When Zn2SnO4 (P4122) with Ti on 12.5% of the Zn sites (3.1×10²¹ cm⁻³) (periodic array of neutral dopants, site beside 6 O, at the undoped r2SCAN lattice, no spin-orbit coupling) is calculated with DFT-r2SCAN (remark: not checked against measurements; the valence band edge is ill-defined), the band center of the lowest majority-spin Ti d-derived CB state above the valence-band maximum is 2.89 eV, the lowest majority-spin conduction-band Ti d level, bottom relative to E_VBM is 2.69 eV, the top of the lowest Ti d level in the majority-spin channel of the conduction band above the valence band maximum is 3.06 eV, the filling fraction of the lowest majority-spin Ti d level resonant with the conduction band is 100 % and the Ti site-projected fraction of the lowest majority-channel Ti d-like CB state is 82 %.